silicon (100)-(2×1) surface in which every dimer carries one OH group and one hydrogen atom (OH always on the same side of the row), reaction Ru(tmm)(CO)3 → Ru(tmm)(CO)2* + CO (Ru(tmm)(CO)3 = tricarbonyl(trimethylenemethane)ruthenium), 1.18 nm² cell by optB88-vdW//r²SCAN+rVV10 (remark: not checked against measurements) -> reaction energy before product desorption, relative to the separated reactants 0.57 eV, reaction energy between isolated reactants and isolated products 0.83 eV, by-product desorption energy 0.25 eV
clean Ru(0001), reaction [C4H7O]* + HfCp2Me2 → Me* + [C4H7O]Hf(C5H5)2Me* (HfCp2Me2 = bis(cyclopentadienyl)dimethylhafnium) at a full inhibitor layer of butanal (bound by butanal → C4H7O* + ½ H2; 3.8 per nm²), less one molecule per cell,, 1.57 nm² cell by rev-vdW-DF2//r²SCAN+rVV10 (remark: not checked against measurements) -> reaction energy before product desorption, relative to the separated reactants -1.56 eV
non-crystalline HfO$_2$ with 6.7 surface OH groups per square nanometer, reaction O-H* + HfCpCl3 → O-Hf(C5H5)Cl2* + HCl (HfCpCl3 = trichloro(cyclopentadienyl)hafnium) at a full inhibitor layer of acetylacetone (enol) (bound by Hacac + OH* → C5H7O2* + H2O; 3.3 per nm²), less one molecule per cell,, 1.19 nm² cell by HSE06-D3(BJ)//r²SCAN+rVV10 (remark: not checked against measurements; one patch of a glass that a learned potential made; the inhibitors move aside, over an unknown barrier) -> reaction energy between isolated reactants and isolated products 0.14 eV
clean Cu(111), reaction AlHMe2 → AlHMe* + Me* (AlHMe2 = hydridodimethylaluminium) at a full inhibitor layer of butanethiol (bound by BuSH → C4H9S* + ½ H2; 6.1 per nm²), 1.48 nm² cell by rev-vdW-DF2//r²SCAN+rVV10 (remark: not checked against measurements; the inhibitors move aside, over an unknown barrier) -> reaction energy before product desorption, relative to the separated reactants 0.83 eV
bare cubic-phase TaN(100) with a distortion, reaction MoOF4 → MoF4* + O*, 1.54 nm² cell by r²SCAN+rVV10 (remark: not checked against measurements; a structure isn't fully relaxed; its electronic state is in doubt; other bonds change too; the ideal slab's distortion is peculiar to this cell) -> reaction energy before product desorption, relative to the separated reactants -7.44 eV
hydroxylated wurtzite ZnO(0001) (5.6 bridging OH/nm²), reaction RuCp2 → Ru(C5H5)* + C5H5* (RuCp2 = bis(cyclopentadienyl)ruthenium), 1.08 nm² cell by HSE06-D3(BJ)//r²SCAN+rVV10 (remark: not checked against measurements; the polar slab has an unscreened field) -> reaction energy before product desorption, relative to the separated reactants 0.54 eV
AlN(0001), with NH2 on three in four of the top Al atoms and NH3 on the rest, carrying the product of Ru(chd)(CO)3 → Ru(chd)(CO)2* + CO, reaction Ru(chd)(CO)2* + H2 → Ru(chd)(CO)(H2)* + CO (with further changes of bonds), 1.00 nm² cell by rev-vdW-DF2//r²SCAN+rVV10 (remark: not checked against measurements; the polar slab has an unscreened field; the reference surface relaxed to a lower form; the surface rearranged as it relaxed) -> reaction energy before product desorption, relative to the separated reactants 1.41 eV, reaction energy between isolated reactants and isolated products 1.59 eV, by-product desorption energy 0.19 eV
bare TiN(100), reaction C5H7N2* + H2 → IMe + H* at a full inhibitor layer of 1,3-dimethylimidazol-2-ylidene (bound by IMe → C5H7N2* + ½ H2; 3.4 per nm²), 1.78 nm² cell by optB88-vdW//r²SCAN+rVV10 (remark: r2SCAN+rVV10 missed its lab check on layers' densities and losses) -> reaction energy before product desorption, relative to the separated reactants 0.18 eV, reaction energy between isolated reactants and isolated products 1.98 eV, by-product desorption energy 1.80 eV
amorphous MoO$_3$, OH coverage 4.1 nm⁻² (native MoOx model), reaction RuCp2 → C10H9Ru* + H* (by C-H scission, and then H2O leaves to the gas, taking the surface's OH with it; RuCp2 = bis(cyclopentadienyl)ruthenium), 1.46 nm² cell by r²SCAN+rVV10 (remark: not checked against measurements; a structure isn't fully relaxed; one patch of a glass that a learned potential made) -> reaction energy between isolated reactants and isolated products 0.63 eV
wurtzite CoO(0001) with 5.7 bridging OH per nm² (a model of cobalt's native oxide), reaction [C4H9O3P]* + Hf(NMe2)4 → NMe2* + [C4H9O3P]Hf(NMe2)3* (Hf(NMe2)4 = tetrakis(dimethylamido)hafnium) at a full inhibitor layer of butylphosphonic acid (bound by BuPO3H2 → PC4H10O3* + H*; 2.8 per nm²), less one molecule per cell,, 1.40 nm² cell by r²SCAN+rVV10 (remark: not checked against measurements; in the adsorbed product the ligand only bridges to the surface) -> reaction energy before product desorption, relative to the separated reactants -0.75 eV
a-Si$_3$N$_4$ with 4.3 NH$_2$/nm² and 4.3 NH/nm², reaction Ru(acac)2(CO)2 → RuC12H14O6* (in which the surface's Si-N bond parts; Ru(acac)2(CO)2 = bis(acetylacetonato)dicarbonylruthenium), 2.33 nm² cell by HSE06-D3(BJ)//r²SCAN+rVV10 (remark: not checked against measurements; its edge-sharing tetrahedra may be unusually reactive; one patch of a glass that a learned potential made; the slab has a lower form) -> reaction energy before product desorption, relative to the separated reactants -0.80 eV
clean W(110), reaction [C6H6N]* + Si2Cl6 → Cl* + [C6H6N]Si(SiCl3)Cl2* at a full inhibitor layer of aniline (bound by aniline → C6H6N* + ½ H2; 2.7 per nm²), 1.48 nm² cell by optB88-vdW//r²SCAN+rVV10 (remark: not checked against measurements) -> reaction energy before product desorption, relative to the separated reactants -1.14 eV
bare C54 TiSi$_2$(001) surface, reaction C6H6N* + H2 → aniline + H* at a full inhibitor layer of aniline (bound by aniline → C6H6N* + H*; 4.5 per nm²), 1.57 nm² cell by optB88-vdW//r²SCAN+rVV10 (remark: r2SCAN+rVV10 missed its lab check on layers' densities and losses; other bonds change too; the slab has a lower form) -> reaction energy before product desorption, relative to the separated reactants -0.20 eV, reaction energy between isolated reactants and isolated products 1.65 eV, by-product desorption energy 1.85 eV
amorphous WO3 with 4.1 OH per nm² (a model of tungsten's native oxide), carrying the product of O-H* + MoO2Br2 → O-MoO2Br* + HBr, reaction MoO2Br* + H2 → (MoO2Br·H2)* (with its H-H bond parted), 1.46 nm² cell by r²SCAN+rVV10 (remark: not checked against measurements; one patch of a glass that a learned potential made; the path was followed in a higher electronic state) -> reaction energy before product desorption, relative to the separated reactants -0.30 eV
disordered RuO2 layer on Ru(0001), with 3.8 OH per nm² (a model of ruthenium's native oxide), carrying the product of O-H* + Ru(tmm)(CO)3 → O-Ru(CO)3(tmm·H)*, reaction Ru(CO)3(tmm·H)* + H2 → RuH(CO)3* + tmm·H2, 1.57 nm² cell by rev-vdW-DF2//r²SCAN+rVV10 (remark: not checked against measurements; its electronic state is in doubt; one patch of a glass that a learned potential made) -> reaction energy before product desorption, relative to the separated reactants -0.61 eV, reaction energy between isolated reactants and isolated products 0.73 eV, reaction energy from the separated reactants to the separated products, with the surface annealed 0.25 eV, by-product desorption energy 1.33 eV
dried non-crystalline SiO$_2$ featuring exposed, strained Si sites and free OH groups at an areal density of 1.4 nm⁻², reaction Mo(PhEt)2 → Mo(PhEt)* + PhEt (with further changes of bonds; Mo(PhEt)2 = bis(ethylbenzene)molybdenum), 1.45 nm² cell by optB88-vdW//r²SCAN+rVV10 (remark: not checked against measurements; one patch of a glass that a learned potential made; the slab has a lower form) -> reaction energy from the separated reactants to the separated products, with the surface annealed -0.44 eV
clean, unfunctionalized surface of amorphous Al$_2$O$_3$, reaction Ru(tmm)(CO)3 → Ru(tmm)(CO)2* + CO (Ru(tmm)(CO)3 = tricarbonyl(trimethylenemethane)ruthenium) at a full inhibitor layer of (dimethylamino)trimethylsilane (bound by SiMe3(NMe2) → SiC4H12N* + CH3*; 0.9 per nm²), 1.11 nm² cell by optB88-vdW//r²SCAN+rVV10 (remark: not checked against measurements; one patch of a glass that a learned potential made) -> reaction energy before product desorption, relative to the separated reactants 0.34 eV
amorphous TiO$_2$ with 4.1 OH per nm² after the reaction O-H* + Ru(C$_6$H$_6$)(chd) → O-Ru(C$_6$H$_6$)(chd·H)*, reaction Ru(C6H6)(chd·H)* + H2 → RuH(C6H6)(chd·H)* + H* (with that H on an atom that held the fragment), 1.46 nm² cell by rev-vdW-DF2//r²SCAN+rVV10 (remark: not checked against measurements; a product has no bond to the surface, and might desorb; one patch of a glass that a learned potential made; other bonds change too) -> reaction energy before product desorption, relative to the separated reactants 0.06 eV
clean Rh(111), reaction Ru(EtCp)2 → Ru(EtCp)* + EtCp* (Ru(EtCp)2 = bis(ethylcyclopentadienyl)ruthenium) at a full inhibitor layer of aniline (bound by aniline → C6H6N* + ½ H2; 3.0 per nm²), 0.99 nm² cell by r²SCAN+rVV10 (remark: not checked against measurements; a product has no bond to the surface, and might desorb; r2SCAN+rVV10's magnetism here may be an artefact; the inhibitors move aside, over an unknown barrier) -> reaction energy before product desorption, relative to the separated reactants 1.59 eV
hydroxylated monoclinic ZrO2(-111), with 4.5 bridging OH per nm², reaction Ru(C6H6)(chd) → Ru(C6H6)* + chd (Ru(C6H6)(chd) = (benzene)(1,3-cyclohexadiene)ruthenium), 1.33 nm² cell by optB88-vdW//r²SCAN+rVV10 (remark: not checked against measurements) -> reaction energy before product desorption, relative to the separated reactants 0.36 eV, reaction energy between isolated reactants and isolated products 1.06 eV, reaction energy from the separated reactants to the separated products, with the surface annealed 0.90 eV, by-product desorption energy 0.71 eV
bare NiSi(010), in the setting Pnma, whose b is the shortest axis, reaction [C4H9S]* + MoCl5 → Cl* + [C4H9S]MoCl4 at a full inhibitor layer of butanethiol (bound by BuSH → C4H9S* + H*; 4.4 per nm²), 1.13 nm² cell by r²SCAN+rVV10 (remark: not checked against measurements; other bonds change too; the slab has a lower form) -> reaction energy before product desorption, relative to the separated reactants -1.49 eV, reaction energy between isolated reactants and isolated products 0.18 eV
bare tetragonal W2N(001), of the β-Mo2N type, reaction Ru(tmm)(CO)3 → C7H5O3Ru* + H* (by C-H scission, on the surface's metal atoms; Ru(tmm)(CO)3 = tricarbonyl(trimethylenemethane)ruthenium), 1.46 nm² cell by RPBE//r²SCAN+rVV10 (remark: not checked against measurements; its electronic state is in doubt; the slab has a lower form) -> energy of the adsorbed products relative to the separated reactants, with surface annealing -1.59 eV
dimerized Ge(100)-(2×1) surface saturated with one H atom per dimer atom, reaction Ge-H* + PH2(tBu) → Ge-tBu* + PH3 (PH2(tBu) = (tert-butyl)phosphine), 1.28 nm² cell by optB88-vdW//r²SCAN+rVV10 (remark: not checked against measurements) -> reaction energy between isolated reactants and isolated products -0.41 eV